DFT results

Crystal & Space group & Method & Lattice constant a [Å] & Lattice constant b [Å] & Lattice constant c [Å] & Density [g/cm³] & Mean distance to the nearest neighbour [Å] & Mean distance from Te to its 4 nearest neighbours [Å] \\
\hline
HgZn4STe4 & F222 & r2SCAN & 6.056 & 6.065 & 30.30 & 5.995 & 2.592 & 2.677 \\